Computed values

gaseous PdO, name: palladium monoxide by PBE0-D3(BJ)//ωB97X-D3(BJ) (remark: the singlet is spin-contaminated, so the true gap is probably about twice this) → E(singlet) − E(triplet) 0.17 eV
β-Ga2O3 (space group C2/m), P on O's site, threefold (two tetrahedral Ga neighbors) O site, charge +1, P relaxed off the site, no free-carrier scattering, averaged over directions by r2SCAN + T-matrix and Boltzmann transport (remark: this method missed its lab check on dopants that give free carriers; the defect's scattering is probably a little low) → lattice thermal conductivity at 300 K for a defect concentration of 1 × 10¹⁷ cm⁻³ 18.7 W m⁻¹ K⁻¹, phonon heat conductivity for 1 × 10¹⁸ defects per cubic centimetre at 300 K 18.7 W m⁻¹ K⁻¹, phonon thermal conductivity at 300 K and a defect density of 1 × 10¹⁹ cm⁻³ 18.1 W m⁻¹ K⁻¹, lattice contribution to the thermal conductivity at 300 K with 1 × 10²⁰ defects per cm³ 14.9 W m⁻¹ K⁻¹, 300 K lattice thermal conductivity at a defect density of 1E21 cm-3 8.69 W m⁻¹ K⁻¹
gaseous SiF(OSiH3)3 by ωB97X-D3(BJ) → μ 2.32 D
cyclo[CH2CH2CH2CH2CH2CH2]* → cyclo[CH2CH2CH2CH2CH2CH]* + H* on the Si-terminated (110) surface of Mo5Si3 by harmonic transition-state theory on optB88-vdW//rev-vdW-DF2 (remark: the same calculation in rev-vdW-DF2 missed its lab check on barriers; no saddle was found on the path) → log₁₀ of the forward rate constant kf (s⁻¹) at 200 °C 1.7, log₁₀ of the forward rate constant kf (s⁻¹) at 300 °C 3.6, log₁₀ of the forward rate constant kf (s⁻¹) at 400 °C 5.0, base-10 logarithm of the per-site reverse rate constant in s⁻¹ at 300 °C and unit coverages 3.0, log10 of the reaction probability per incident gas molecule at 300 °C -6.5
gas-phase ion-pair dissociation e⁻ + SOCl2 → SCl2⁺ + O⁻ + e⁻ by ωB97M-V//ωB97X-D3(BJ) (remark: not checked against measurements) → Eth (thermochemical, 0 K) 12.27 eV
clean (-111) face of HfO2 in the monoclinic phase, Cl atom (bonded to Hf of the surface) of the adsorbed product of the step SiMe3Cl → SiMe3* + Cl*, coverage = 0.76/nm2 by r2SCAN on r2SCAN+rVV10 geometries (remark: the product may have lower forms) → ground-state Bader charge of Cl -0.70 e, Bader charge of Cl with the core hole (hole charge included) 0.05 e, Bader electrons gained by the adsorbate upon core-hole creation (overestimates the charge transfer) 0.22
bcc calcium, relaxed using the r2SCAN functional by HSE06 hybrid DFT (remark: the lattice has imaginary phonons at 295 K in one or more functionals) → mean Fermi velocity vF 7.16 ×10⁵ m/s
hydrogenated amorphous SiCN with 21 atomic percent hydrogen (simulated as Si46N32C26H28), one HCl molecule by transition-state theory on r2SCAN on r2SCAN+rVV10 geometries (remark: not checked against measurements; the glass is a bond-switching model; may hold only below about 10^2 Pa; for the intact gas, which may also react with the glass; may be too low, as a cell with no path isn't counted; uncertain by an order of magnitude or more; a real film may be far more permeable) → log10 of the permeability in mol/(m s Pa) (dilute gas, 25 °C, median from one cell) -35.0
pristine (100) surface of TiN, (1-ethyl-1,4-cyclohexadiene)(ethylbenzene)ruthenium adsorbed on a full inhibitor layer of bis(dimethylamino)dimethylsilane (bound by SiMe2(NMe2)2 → SiC4H12N* + C2H6N*; 1.1 per nm²), less one molecule per cell,, 1.78 nm² surface unit cell, gas-phase pressure of 10 Pa by transition-state theory on rev-vdW-DF2//r2SCAN+rVV10 (remark: not checked against measurements; with estimated vibrations) → log₁₀ of the equilibrium fractional surface coverage of the undissociated molecule at 250 °C, reactions excluded -4.9
rutile cell of 8 TiO2 formula units in which 1 Be and 1 W occupy Ti sites, lowest-energy ordering found, stress-free lattice, symmetry P1, ideal rutile axes chosen so that a ≤ b, single domain, mechanically clamped response at 0 K by r2SCAN+rVV10 with PBEsol's Born charges and ε∞ (remark: this method missed its lab check; the rutile cell is partly reconstructed; the cell is polar, so this may be a frozen ferroelectric's response; undoped rutile TiO2 comes out much too soft) → mean static relative permittivity 55.0, static dielectric constant along a 57.8, static dielectric constant along b 63.4, total (ionic + electronic) dielectric constant in the c direction 43.6
an isolated pair of neutral Sr and Nb atoms, lowest electronic state found, classical scattering by the repulsive part of the potential, by centre-of-mass energy by scalar-relativistic ωB97M-V (remark: not checked against measurements) → diffusion cross-section Q⁽¹⁾ at E = 100 eV 4.92 Å², diffusion cross-section Q⁽¹⁾ at E = 300 eV 3.10 Å², diffusion cross-section Q⁽¹⁾ at E = 1000 eV 1.66 Å², diffusion cross-section Q⁽¹⁾ at E = 3000 eV 0.857 Å²
interstitial O in amorphous Ga-Zn-O with an Ga/Zn atomic ratio of 1/5, site mean by HSE06 hybrid DFT (remark: a learned potential made the glass; not checked against measurements, and a related check on crystals missed) → ε(0/2-) − Ev 1.39 eV
e + AlH3(CO) → CO + AlH3+ + 2e (dissociative ionization, gas phase) by r2SCAN-D4//ωB97X-D3(BJ) (remark: not checked against measurements) → Eth (thermochemical, 0 K) 10.73 eV
amorphous 3:1:2 indium-gallium-zinc oxide, H atom (of a hydroxyl; nearest O at 0.966 and 2.64 Å; its O has In at 2.17 Å (which has 6 O), In at 2.27 Å (5 O); H at 1.98 Å) at an O vacancy holding two H (charge +2; as one H on metal and a hydroxyl; the missing O was bonded to 2 In and 1 Ga; nearest metals Ga at 1.8 Å, In at 2.2 Å, In at 2.4 Å, Ga at 3.4 Å and Zn at 3.5 Å) by LAK on r2SCAN geometries (remark: such values missed their lab check, which had only other elements; a learned potential made the glass) → NQCC C_Q for ²H 0.304 MHz, EFG asymmetry parameter η 0.03
bare (111) face of platinum, reaction Ru(dmbd)(CO)3 → C9H9O3Ru* + H* (by C-H scission; Ru(dmbd)(CO)3 = tricarbonyl(2,3-dimethylbutadiene)ruthenium), slab cell with a surface area of 1.07 nm² by RPBE//r2SCAN+rVV10 (remark: not checked against measurements; its electronic state is in doubt) → ΔE_rxn (separated reactants → adsorbed products) 0.01 eV
perovskite (SrTiO3)_8 containing 4 substitutional Zr at Ti positions, one quasi-random cell, stress-free, space group Cc by r2SCAN+rVV10 (remark: not checked against measurements) → maximum displacement d_max of O from its ideal site 0.53 angstrom